Ta2MoSi2C5 (No. 156), P3m1 order with 36% unlike pairs
functional: LDA
remark: doubtful: it includes the strain energy of another functional's geometry
total energy minus that of the P3m1 configuration in which 43% of pairs are unlike: -31.39 meV per atom